Calculated properties

Sn2AuFr (#63); DFT-r2SCAN; reflectivity for light of wavelength 450 nm 46 %; reflectivity for light of wavelength 550 nm 45 %; reflectivity for light of wavelength 633 nm 46 %; reflectivity for light of wavelength 650 nm 45 %
Pd2LaP (#63); DFT-r2SCAN; reflectivity for light of wavelength 450 nm 41 %; reflectivity for light of wavelength 550 nm 39 %; reflectivity for light of wavelength 633 nm 41 %; reflectivity for light of wavelength 650 nm 43 %
PtSc2Si2 (#127); DFT-r2SCAN; reflectivity for light of wavelength 450 nm 47 %; reflectivity for light of wavelength 550 nm 45 %; reflectivity for light of wavelength 633 nm 46 %; reflectivity for light of wavelength 650 nm 47 %
ZnAuAg2Ca4 (#166); DFT-r2SCAN; reflectivity for light of wavelength 450 nm 47 %; reflectivity for light of wavelength 550 nm 47 %; reflectivity for light of wavelength 633 nm 53 %; reflectivity for light of wavelength 650 nm 57 %
ordered Hf0.25Ti0.75Fe (#123); DFT-r2SCAN; reflectivity for light of wavelength 450 nm 58 %; reflectivity for light of wavelength 550 nm 58 %; reflectivity for light of wavelength 633 nm 58 %; reflectivity for light of wavelength 650 nm 57 %
CuMo5Nb6 (#71); DFT-r2SCAN; reflectivity for light of wavelength 450 nm 58 %; reflectivity for light of wavelength 550 nm 63 %; reflectivity for light of wavelength 633 nm 67 %; reflectivity for light of wavelength 650 nm 67 %
In15Sc4Y (#123); DFT-r2SCAN; reflectivity for light of wavelength 450 nm 61 %; reflectivity for light of wavelength 550 nm 71 %; reflectivity for light of wavelength 633 nm 72 %; reflectivity for light of wavelength 650 nm 71 %
Ga2Ru3La5 (#199); DFT-r2SCAN; reflectivity for light of wavelength 450 nm 55 %; reflectivity for light of wavelength 550 nm 57 %; reflectivity for light of wavelength 633 nm 55 %; reflectivity for light of wavelength 650 nm 55 %
Al3Pt2Mg2 (#12); DFT-r2SCAN; reflectivity for light of wavelength 450 nm 53 %; reflectivity for light of wavelength 550 nm 56 %; reflectivity for light of wavelength 633 nm 59 %; reflectivity for light of wavelength 650 nm 59 %
Zn5Rh6Mo (#65); DFT-r2SCAN; reflectivity for light of wavelength 450 nm 60 %; reflectivity for light of wavelength 550 nm 59 %; reflectivity for light of wavelength 633 nm 59 %; reflectivity for light of wavelength 650 nm 59 %
Ca5Au4 (P21/c); DFT-r2SCAN; reflectivity for light of wavelength 450 nm 62 %; reflectivity for light of wavelength 550 nm 73 %; reflectivity for light of wavelength 633 nm 71 %; reflectivity for light of wavelength 650 nm 71 %
YCu4Ga8 (I4/mmm); DFT-r2SCAN; reflectivity for light of wavelength 450 nm 71 %; reflectivity for light of wavelength 550 nm 72 %; reflectivity for light of wavelength 633 nm 72 %; reflectivity for light of wavelength 650 nm 72 %
ZnSc2 (#63); DFT-r2SCAN; reflectivity for light of wavelength 450 nm 52 %; reflectivity for light of wavelength 550 nm 48 %; reflectivity for light of wavelength 633 nm 52 %; reflectivity for light of wavelength 650 nm 52 %
Pt4Fe (#87); DFT-r2SCAN; reflectivity for light of wavelength 450 nm 67 %; reflectivity for light of wavelength 550 nm 69 %; reflectivity for light of wavelength 633 nm 70 %; reflectivity for light of wavelength 650 nm 71 %
Ga2Mg4Ca (#65); DFT-r2SCAN; reflectivity for light of wavelength 450 nm 68 %; reflectivity for light of wavelength 550 nm 65 %; reflectivity for light of wavelength 633 nm 67 %; reflectivity for light of wavelength 650 nm 66 %
Sn2CuAgTe4 (#42); r2SCAN+rVV10; reflectivity for light of wavelength 450 nm 38 %; reflectivity for light of wavelength 550 nm 34 %; reflectivity for light of wavelength 633 nm 37 %; reflectivity for light of wavelength 650 nm 38 %